First-principles data

With r2SCAN+rVV10, we obtain for the ZrO$_{2}$(110) (Fm$\bar{3}$m) (distorted by relaxation)/FeCo(110) (Pm$\bar{3}$m) interface (remark: this method missed its lab check) a bulk static dielectric constant of the film material along the film normal of 37.8 and a bulk high-frequency dielectric constant of the film material along the film normal of 5.33.
Calculations on C2/m Al2O3(100) on Pm-3m NiAl(110) with r2SCAN+rVV10 (remark: this method missed its lab check) yield a bulk static dielectric constant of the film material along the film normal of 8.03 and a bulk high-frequency dielectric constant of the film material along the film normal of 3.01.